{"compound": "SiMe4 adsorbed on Si(100)-(2×1), with one Cl on each dimer atom", "system": "molecular adsorption, coverage 0.85 nm⁻²", "method": "r²SCAN+rVV10", "remark": "not checked against measurements", "E_ads (negative for stable adsorption) [eV]": -0.29}
{"compound": "Si(OEt)4 adsorbed on α-cristobalite SiO2(101) with 4.9 single silanols per nm²", "system": "coverage 0.61 per nm², intact", "method": "ωB97M-V//r²SCAN+rVV10", "remark": "the same calculation in r2SCAN+rVV10 missed its lab check", "E_ads (negative for stable adsorption) [eV]": -1.35}
{"compound": "Ta(NtBu)(NEt2)3 adsorbed on hydroxylated α-Al2O3(0001), with 15.3 bridging OH per nm²", "system": "coverage 0.73 per nm², intact", "method": "r²SCAN+rVV10", "remark": "not checked against measurements", "E_ads (negative for stable adsorption) [eV]": -1.25}
{"compound": "SiMe3(NEt2) adsorbed on hydroxylated monoclinic HfO2(-111), with 2.3 terminal OH and 2.3 bridging OH per nm²", "system": "molecular adsorption, coverage 0.76 nm⁻²", "method": "rev-vdW-DF2//r²SCAN+rVV10", "remark": "not checked against measurements", "E_ads (negative for stable adsorption) [eV]": -0.85}